Q: What does LAK on r2SCAN geometries give for an O atom (bonded to 2 In and 1 Ga at 1.97 to 2.10 Å) in amorphous InGaZnO4 quenched at 3 K/ps (defect-free, melt-quenched sample 3) (remark: such values missed their lab check; a learned potential made the glass)?
A: The electric quadrupole coupling constant C_Q of the O-17 nucleus is 4.12 MHz.